Simulation summary

Crystal & Space group & System & Theory & Work function [eV] \\
\hline
ErFeC & P42/mmc & (001) surface & r²SCAN & 2.78 \\
Ti2CH2 & P-3m1 & (0001) surface & r2SCAN+D4 & 4.09 \\